| compound | system | functional | remark | net Pt GPC at 400 °C [atoms/nm²] | net Si GPC at 400 °C [atoms/nm²] |
|---|---|---|---|---|---|
| thermal atomic layer deposition of PtSi on the silicon-terminated PtSi(011) surface (lattice parameters b < a < c) from PtF₆ followed by SiH₄ and then H₂ | doses: 10 Pa for 2 s then 100 Pa for 10 s then 100 Pa for 10 s, with 5 s purges | a mean-field microkinetic model on RPBE//rev-vdW-DF2 (worse than guessing on published processes) | this model missed its lab check; some by-products' volatility is assumed; saturation is unsure, as dense layers rebuild the surface; self-limited growth, off the film's composition | 0.88 | 0.48 |